DFT results

CdNi2O4 in I41/amd / r²SCAN+U / ρ: 6.35 g/cm^3 / decomposition energy (negative if stable): 29 meV atom⁻¹
rock-salt CaPo / r²SCAN / ρ: 5.91 g/cm^3 / decomposition energy (negative if stable): -429 meV atom⁻¹ / cohesive energy: 3.78 eV per atom; vs experimental value: density = 6.04 g/cm³ (halite type)
BaMg5Hg2 in Immm / r²SCAN / ρ: 5.22 g/cm^3 / decomposition energy (negative if stable): -1 meV atom⁻¹ / cohesive energy: 1.72 eV per atom / total density of states (TDOS) at EF: 0.48 per eV per atom
K5Te3 in I4/m / r²SCAN / ρ: 3.15 g/cm^3 / decomposition energy (negative if stable): -4 meV atom⁻¹ / cohesive energy: 2.56 eV per atom